Q: What does DD-PBE0 on HSE06 geometries give for sodium on the aluminum site in wurtzite aluminum nitride [P6_3mc] (charge -1, spin 1/2, about Cs symmetry, nucleus: Al with 4 N at 1.88 to 1.90 Å, 4.57 Å from the atom with the most spin, mean of 2 alike) (remark: the isotropic part lacks core polarization)?
A: The isotropic component of the aluminum-27 hyperfine interaction is 0.64 MHz and the axial part b of the aluminum-27 hyperfine interaction (A∥ = A_iso + 2b) is 1.37 MHz.